Al7BN8 in Cm, no. 8, Re_Al, an ordered alloy, on the 4b site with 4 N neighbours at a mean 1.90 Å by HSE06 hybrid DFT => distance from the Re atom to its nearest neighbour, N (charge +4) 1.76 Å, displacement of the Re atom from the lattice site (charge +4) 0.13 Å, distance from the Re atom to its nearest neighbour, N (charge +3) 1.80 Å, displacement of the Re atom from the lattice site (charge +3) 0.14 Å, distance from the Re atom to its nearest neighbour, N (charge +2) 1.83 Å, displacement of the Re atom from the lattice site (charge +2) 0.21 Å